Calculated properties

We ran DFT (PBE) on NaTl-type LiGa (ε_biax = -1% in the (001) plane) and found that its computed band gap is 0.00 eV.

When α-Zr2N2S (ε_biax = -1.5% in the (0001) plane) is calculated with HSE06@PBE, the computed smallest direct gap is 2.908 eV.

When Rb2PtC2 (P-3m1) is calculated with DFT (PBEsol) (remark: doubtful), the hole mass (harmonic mean over directions) is 0.395 m_e.

When TiCuAl2 (P3m1) is calculated with PET-MAD-S 1.6 (machine-learned potential), the volume is 15.1 Å³/atom.

When CO2 (I-42d) is calculated with PBE0@PBE, the computed smallest direct gap is 11.06 eV.

When Ba2CaN2 (I4/mmm, #139) is calculated with PET-OMat-S (machine-learned potential), the volume is 26.8 Å³/atom.

We ran PW91 on TiSb2 (I4/mcm, #140) (remark: doubtful) and found that its density of states within about 0.2 eV of the Fermi level is 0.264 states/eV per atom.

We ran DFT (PBE) on TiWRuAl (F-43m, #216) and found that its lowest optical phonon at the zone centre (negative if imaginary) is 29.77 cm⁻¹.